Simulation summary

At the r²SCAN shifted to the HSE06 gap level, NaPdAuO4 in Imma shows a refractive index at 589 nm (along a) of 2.95, a refractive index at 589 nm (along b) of 2.78 and a refractive index at 589 nm (along c) of 2.43.

At the r²SCAN shifted to the HSE06 gap with spin–orbit coupling level, Rb2UO2Se2 in C2/m shows a refractive index at 589 nm (at 20° from a) of 1.99, a refractive index at 589 nm (at 10° from c) of 2.48 and a refractive index at 589 nm (along b) of 3.03.

According to r²SCAN+rVV10 shifted to the HSE06 gap, CsPaSb2 in R-3m has a refractive index at 589 nm (across c) of 3.45 and a refractive index at 589 nm (along c) of 3.56.

According to r²SCAN+U shifted to the HSE06 gap, MnAlO(PO4) in P21/c has a refractive index at 589 nm (at 24° from a) of 1.59, a refractive index at 589 nm (along b) of 1.60 and a refractive index at 589 nm (at 31° from c) of 1.61.

According to r²SCAN shifted to the HSE06 gap, Fr2NiH4 in P42/mnm has a refractive index at 589 nm (across c) of 1.81 and a refractive index at 589 nm (along c) of 1.79.

According to r²SCAN shifted to the HSE06 gap, CaRh2O6 in P-31m has a refractive index at 589 nm (across c) of 2.33 and a refractive index at 589 nm (along c) of 2.14.

According to r²SCAN shifted to the HSE06 gap, Sr3H5At in Cmcm has a refractive index at 589 nm (along a) of 2.12, a refractive index at 589 nm (along b) of 2.14 and a refractive index at 589 nm (along c) of 2.15.

At the r²SCAN+rVV10 shifted to the HSE06 gap level, C14H14N2O4Zn in P-1 shows a refractive index at 589 nm (at 43° from a) of 1.55, a refractive index at 589 nm (at 48° from a) of 1.83 and a refractive index at 589 nm (at 51° from c) of 1.89.

According to r²SCAN+U shifted to the HSE06 gap, Sr3CoPtO6 in C2/c has a refractive index at 589 nm (along b) of 2.08, a refractive index at 589 nm (at 34° from c) of 2.08 and a refractive index at 589 nm (at 37° from a) of 2.18.

At the r²SCAN+rVV10 shifted to the HSE06 gap level, Rb2Pa2NpSe6 in C2/m shows a refractive index at 589 nm (at 28° from c) of 2.25, a refractive index at 589 nm (at 12° from a) of 2.55 and a refractive index at 589 nm (along b) of 2.76.

At the r²SCAN+rVV10 shifted to the HSE06 gap level, BaP4Te2 in Pnma shows a refractive index at 589 nm (along a) of 4.82, a refractive index at 589 nm (along b) of 3.68 and a refractive index at 589 nm (along c) of 3.74.

According to r²SCAN+U shifted to the HSE06 gap, LaU2O6 in P21 has a refractive index at 589 nm (along b) of 2.55, a refractive index at 589 nm (at 8° from c) of 2.63 and a refractive index at 589 nm (nearly perpendicular to the bc plane) of 3.16.

According to r²SCAN+rVV10 shifted to the HSE06 gap, CsAgOsCl6 in C2 has a refractive index at 589 nm (at 5° from c) of 1.85, a refractive index at 589 nm (nearly perpendicular to the bc plane) of 2.07 and a refractive index at 589 nm (along b) of 2.46.

According to r²SCAN shifted to the HSE06 gap, Li2AgBrCl2 in Cmc21 has a refractive index at 589 nm (along a) of 1.73, a refractive index at 589 nm (along b) of 1.75 and a refractive index at 589 nm (along c) of 1.76.

At the r²SCAN shifted to the HSE06 gap level, Tl2MgO4 in Imma shows a refractive index at 589 nm (along a) of 2.39, a refractive index at 589 nm (along b) of 2.62 and a refractive index at 589 nm (along c) of 2.57.

At the r²SCAN shifted to the HSE06 gap level, Sr5O(AsO4)3 in P63/m shows a refractive index at 589 nm (across c) of 1.70 and a refractive index at 589 nm (along c) of 1.68.